First-principles data

When V_O defect in the interface region of Al2O3 on Al0.25Ga0.75N(0001) (0.8 Å into the amorphous Al2O3 from interface 1, the Ga face, (0001), of Al0.25Ga0.75N against Al2O3, at a site bonded to 2 Al + 1 Ga) is calculated with HSE (remark: one site in one model), the net spin moment (charge state 0) is 0.00 μB and the shortest distance across the vacancy, Al-Ga (charge state 0) is 2.61 Å.